DFT results

crystal	symmetry	theory	result
EuInGe2O7	C2	r²SCAN	electron effective mass m* 16.00 m₀
YAuS2	R-3m	r²SCAN+rVV10	theoretical direct band gap 2.75 eV; theoretical energy gap including spin-orbit interaction 1.87 eV
RbKCdH4	Cmcm	r²SCAN shifted to the HSE06 gap	static index of refraction (electronic only) 1.69; high-frequency relative permittivity 2.86; refractive index at 589 nm 1.74; birefringence in the long-wavelength limit 0.014; birefringence at 589 nm 0.015; V_d 22
Gd2VO4(AsO4)	I-4m2	r²SCAN	theoretical direct band gap 3.83 eV